DFT results

Formula, Case, Method, Remark, Result
OH-terminated a-MoO3 (4.1 OH/nm²) as a model for molybdenum native oxide, "reaction C4H12NSi* + H2O → C4H13NOSi + H* at a full inhibitor layer of bis(dimethylamino)dimethylsilane (bound by SiMe2(NMe2)2 + H* → SiC4H12N* + C2H7N; 2.0 per nm²), cell footprint 1.46 nm²", r2SCAN+rVV10, "this method missed its lab check on layers' densities and losses; from a constrained structure, not a true saddle; one patch of a glass that a learned potential made", activation barrier (from the adsorbed state) 0.73 eV; transition-state energy (relative to the separated reactants) -0.17 eV
clean (100) surface of TiN, "reaction Ru(cymene)(chd) → Ru(cymene)* + chd* (Ru(cymene)(chd) = (1,3-cyclohexadiene)(p-cymene)ruthenium) at a full inhibitor layer of bis(dimethylamino)dimethylsilane (bound by SiMe2(NMe2)2 → SiC4H12N* + C2H6N*; 1.1 per nm²), 1.78 nm² periodic slab, gas held at 10 Pa", transition-state theory on optB88-vdW//r2SCAN+rVV10, not checked against measurements; an unconfirmed saddle; other bonds change too; with estimated vibrations, "Arrhenius activation energy of the reaction from the adsorbed state (250 °C) 2.17 eV; log10 of the rate constant of the reaction from the adsorbed state in s⁻¹ (250 °C) -8.3; log10 of the forward rate per site in s⁻¹, ignoring the reverse reaction (250 °C) -14.4"